* AlCl3 on the (0001) face of β-Si3N4 with surface densities of 6.0 nm⁻² Cl and 6.0 nm⁻² NH, associative (non-dissociative) adsorption at 0.67 nm⁻²: r2SCAN+rVV10 shortest Al-Cl bond length between adsorbate and surface 2.54 Å, largest Δr(Al–Cl) upon adsorption 0.023 Å
* AlCl3 adsorbed on Cu(100), with half a layer of Cl in fourfold hollows (c(2×2)), associative (non-dissociative) adsorption at 0.99 nm⁻²: rev-vdW-DF2 shortest Al-Cl bond length between adsorbate and surface 2.47 Å
* AlMe2Cl/Si(100)-(2×1):Cl with one Cl on each dimer atom, associative (non-dissociative) adsorption at 0.85 nm⁻²: r2SCAN+rVV10 (remark: at best metastable, as a reacted form is lower in r2SCAN+rVV10) shortest Al-Cl bond length between adsorbate and surface 2.84 Å, largest Δr(Al–Cl) upon adsorption 0.012 Å